DFT results

At the r2SCAN level, Mn2RhSi (I-4m2) shows an interband part of Im ε(ω) at a photon energy of 0.5 eV of 40, an interband part of Im ε(ω) at a photon energy of 0.75 eV of 39, an interband part of Im ε(ω) at a photon energy of 1 eV of 27, an interband part of Im ε(ω) at a photon energy of 1.25 eV of 25, an interband part of Im ε(ω) at a photon energy of 1.5 eV of 31 and an interband part of Im ε(ω) at a photon energy of 2 eV of 25. According to r2SCAN, Fe8Ir (I4/mmm) has an interband part of Im ε(ω) at a photon energy of 0.5 eV of 58, an interband part of Im ε(ω) at a photon energy of 0.75 eV of 39, an interband part of Im ε(ω) at a photon energy of 1 eV of 33, an interband part of Im ε(ω) at a photon energy of 1.25 eV of 27, an interband part of Im ε(ω) at a photon energy of 1.5 eV of 24 and an interband part of Im ε(ω) at a photon energy of 2 eV of 19. According to r2SCAN, Y2PO (Pmmn) has an interband part of Im ε(ω) at a photon energy of 0.5 eV of 2.0, an interband part of Im ε(ω) at a photon energy of 0.75 eV of 1.9, an interband part of Im ε(ω) at a photon energy of 1 eV of 8.5, an interband part of Im ε(ω) at a photon energy of 1.25 eV of 13, an interband part of Im ε(ω) at a photon energy of 1.5 eV of 6.7 and an interband part of Im ε(ω) at a photon energy of 2 eV of 3.0. At the r2SCAN level, Ca4YPd5 (P4/mmm) shows an interband part of Im ε(ω) at a photon energy of 0.5 eV of 28, an interband part of Im ε(ω) at a photon energy of 0.75 eV of 49, an interband part of Im ε(ω) at a photon energy of 1 eV of 48, an interband part of Im ε(ω) at a photon energy of 1.25 eV of 31, an interband part of Im ε(ω) at a photon energy of 1.5 eV of 18 and an interband part of Im ε(ω) at a photon energy of 2 eV of 7.5. According to r²SCAN+rVV10, AuInSb2 (P2/m) has an interband part of Im ε(ω) at a photon energy of 0.5 eV of 72, an interband part of Im ε(ω) at a photon energy of 0.75 eV of 79, an interband part of Im ε(ω) at a photon energy of 1 eV of 72, an interband part of Im ε(ω) at a photon energy of 1.25 eV of 56, an interband part of Im ε(ω) at a photon energy of 1.5 eV of 46 and an interband part of Im ε(ω) at a photon energy of 2 eV of 28. According to r2SCAN, Mg2Pd3Al5 (Cmc21) has an interband part of Im ε(ω) at a photon energy of 3 eV of 11 and an interband part of Im ε(ω) at a photon energy of 5 eV of 5.4. At the r2SCAN level, BaMgPdGa2 (Imm2) shows an interband part of Im ε(ω) at a photon energy of 3 eV of 9.1 and an interband part of Im ε(ω) at a photon energy of 5 eV of 4.9. According to r2SCAN, MgCrRu2 (P4/mmm) has an interband part of Im ε(ω) at a photon energy of 3 eV of 27 and an interband part of Im ε(ω) at a photon energy of 5 eV of 8.0. At the r2SCAN level, LaRhGe3 (I4mm) shows an interband part of Im ε(ω) at a photon energy of 3 eV of 17 and an interband part of Im ε(ω) at a photon energy of 5 eV of 9.8. At the r2SCAN level, TiVMo2 (F-43m) shows an interband part of Im ε(ω) at a photon energy of 3 eV of 22 and an interband part of Im ε(ω) at a photon energy of 5 eV of 14. According to r2SCAN, Er6Cu16Al7 (Fm-3m) has an interband part of Im ε(ω) at a photon energy of 3 eV of 9.8 and an interband part of Im ε(ω) at a photon energy of 5 eV of 7.2. At the r2SCAN level, V4C3 (Cmmm) shows an interband part of Im ε(ω) at a photon energy of 3 eV of 13 and an interband part of Im ε(ω) at a photon energy of 5 eV of 11. At the r2SCAN level, Sm2Tl (Pmmn) shows an interband part of Im ε(ω) at a photon energy of 3 eV of 13 and an interband part of Im ε(ω) at a photon energy of 5 eV of 6.0. At the r2SCAN level, Tb2Mn3Cu9P7 (P-6) shows an interband part of Im ε(ω) at a photon energy of 3 eV of 15 and an interband part of Im ε(ω) at a photon energy of 5 eV of 8.5. At the r2SCAN level, FeAl2 (Cmcm) shows an interband part of Im ε(ω) at a photon energy of 0.5 eV of 13, an interband part of Im ε(ω) at a photon energy of 0.75 eV of 13, an interband part of Im ε(ω) at a photon energy of 1 eV of 20, an interband part of Im ε(ω) at a photon energy of 1.25 eV of 22, an interband part of Im ε(ω) at a photon energy of 1.5 eV of 20 and an interband part of Im ε(ω) at a photon energy of 2 eV of 19. At the r2SCAN level, ScRu3Ga2 (P-3m1) shows an interband part of Im ε(ω) at a photon energy of 0.5 eV of 121, an interband part of Im ε(ω) at a photon energy of 0.75 eV of 37, an interband part of Im ε(ω) at a photon energy of 1 eV of 20, an interband part of Im ε(ω) at a photon energy of 1.25 eV of 15, an interband part of Im ε(ω) at a photon energy of 1.5 eV of 15 and an interband part of Im ε(ω) at a photon energy of 2 eV of 12. At the r²SCAN+rVV10 level, Ta2PdS5 (Cmcm) shows an interband part of Im ε(ω) at a photon energy of 0.5 eV of 3.4, an interband part of Im ε(ω) at a photon energy of 0.75 eV of 3.0, an interband part of Im ε(ω) at a photon energy of 1 eV of 4.2, an interband part of Im ε(ω) at a photon energy of 1.25 eV of 6.6, an interband part of Im ε(ω) at a photon energy of 1.5 eV of 12 and an interband part of Im ε(ω) at a photon energy of 2 eV of 7.2. At the r²SCAN+rVV10 level, LaPTe (Pnma) shows an interband part of Im ε(ω) at a photon energy of 0.5 eV of 9.7, an interband part of Im ε(ω) at a photon energy of 0.75 eV of 4.0, an interband part of Im ε(ω) at a photon energy of 1 eV of 5.1, an interband part of Im ε(ω) at a photon energy of 1.25 eV of 4.1, an interband part of Im ε(ω) at a photon energy of 1.5 eV of 4.3 and an interband part of Im ε(ω) at a photon energy of 2 eV of 8.5. According to r2SCAN, Hf3TiIn2C2 (P3m1) has an interband part of Im ε(ω) at a photon energy of 3 eV of 13 and an interband part of Im ε(ω) at a photon energy of 5 eV of 11. At the r2SCAN level, CoNi5Zn4 (P4/mmm) shows an interband part of Im ε(ω) at a photon energy of 3 eV of 8.7 and an interband part of Im ε(ω) at a photon energy of 5 eV of 7.1. According to r2SCAN, FeSi-type PtGa has an interband part of Im ε(ω) at a photon energy of 0.5 eV of 11, an interband part of Im ε(ω) at a photon energy of 0.75 eV of 7.4, an interband part of Im ε(ω) at a photon energy of 1 eV of 42, an interband part of Im ε(ω) at a photon energy of 1.25 eV of 37, an interband part of Im ε(ω) at a photon energy of 1.5 eV of 27 and an interband part of Im ε(ω) at a photon energy of 2 eV of 17. At the r2SCAN level, Ca2Ag4In3 (Cmce) shows an interband part of Im ε(ω) at a photon energy of 3 eV of 5.6 and an interband part of Im ε(ω) at a photon energy of 5 eV of 4.4. According to r2SCAN, Ag2GaAl3 (P21/m) has an interband part of Im ε(ω) at a photon energy of 0.5 eV of 70, an interband part of Im ε(ω) at a photon energy of 0.75 eV of 51, an interband part of Im ε(ω) at a photon energy of 1 eV of 50, an interband part of Im ε(ω) at a photon energy of 1.25 eV of 57, an interband part of Im ε(ω) at a photon energy of 1.5 eV of 48 and an interband part of Im ε(ω) at a photon energy of 2 eV of 35. At the r²SCAN+rVV10 level, SnSbSe3 (R3m) shows an interband part of Im ε(ω) at a photon energy of 0.5 eV of 6.3, an interband part of Im ε(ω) at a photon energy of 0.75 eV of 31, an interband part of Im ε(ω) at a photon energy of 1 eV of 14, an interband part of Im ε(ω) at a photon energy of 1.25 eV of 4.6, an interband part of Im ε(ω) at a photon energy of 1.5 eV of 4.0 and an interband part of Im ε(ω) at a photon energy of 2 eV of 22. According to r2SCAN, Y6Ag5Sn (Immm) has an interband part of Im ε(ω) at a photon energy of 3 eV of 8.7 and an interband part of Im ε(ω) at a photon energy of 5 eV of 5.2. At the r2SCAN level, La4Pt3Ga16 (P4/mmm) shows an interband part of Im ε(ω) at a photon energy of 0.5 eV of 50, an interband part of Im ε(ω) at a photon energy of 0.75 eV of 35, an interband part of Im ε(ω) at a photon energy of 1 eV of 37, an interband part of Im ε(ω) at a photon energy of 1.25 eV of 36, an interband part of Im ε(ω) at a photon energy of 1.5 eV of 38 and an interband part of Im ε(ω) at a photon energy of 2 eV of 29. At the r2SCAN level, Y6RhAg5 (Cmmm) shows an interband part of Im ε(ω) at a photon energy of 0.5 eV of 70, an interband part of Im ε(ω) at a photon energy of 0.75 eV of 37, an interband part of Im ε(ω) at a photon energy of 1 eV of 19, an interband part of Im ε(ω) at a photon energy of 1.25 eV of 12, an interband part of Im ε(ω) at a photon energy of 1.5 eV of 7.4 and an interband part of Im ε(ω) at a photon energy of 2 eV of 6.9. At the r2SCAN level, NiIr2 (P-3m1) shows an interband part of Im ε(ω) at a photon energy of 3 eV of 17 and an interband part of Im ε(ω) at a photon energy of 5 eV of 6.1. At the r2SCAN level, La4MgCo (F-43m) shows an interband part of Im ε(ω) at a photon energy of 3 eV of 13 and an interband part of Im ε(ω) at a photon energy of 5 eV of 3.5. At the r2SCAN level, Ca2Pd3Bi2 (C2/m) shows an interband part of Im ε(ω) at a photon energy of 0.5 eV of 34, an interband part of Im ε(ω) at a photon energy of 0.75 eV of 37, an interband part of Im ε(ω) at a photon energy of 1 eV of 32, an interband part of Im ε(ω) at a photon energy of 1.25 eV of 20, an interband part of Im ε(ω) at a photon energy of 1.5 eV of 15 and an interband part of Im ε(ω) at a photon energy of 2 eV of 13. At the r2SCAN level, HoPdAl (Pnma) shows an interband part of Im ε(ω) at a photon energy of 0.5 eV of 46, an interband part of Im ε(ω) at a photon energy of 0.75 eV of 36, an interband part of Im ε(ω) at a photon energy of 1 eV of 37, an interband part of Im ε(ω) at a photon energy of 1.25 eV of 36, an interband part of Im ε(ω) at a photon energy of 1.5 eV of 30 and an interband part of Im ε(ω) at a photon energy of 2 eV of 18. According to r2SCAN, Dy3Ag4Sn4 (Immm) has an interband part of Im ε(ω) at a photon energy of 3 eV of 20 and an interband part of Im ε(ω) at a photon energy of 5 eV of 7.2.